Calculated properties

Task: estimate the PBEsol on HSE06 geometries result for O-site F in monoclinic HfO2 (charge 0, spin 1/2, on the O site with 3 Hf at a mean 2.08 Å, about C1 symmetry, nucleus: Hf with 7 O at 2.04 to 2.26 Å, 5.66 Å from the atom with the most spin) (remark: hardly checked against measurements for such a metal; the orbital term is left out, and may be large; the isotropic part lacks core polarization).
Answer: A_iso(¹⁷⁷Hf) 18.1 MHz and ¹⁷⁷Hf anisotropic hyperfine parameter b (A∥ = a + 2b) -0.53 MHz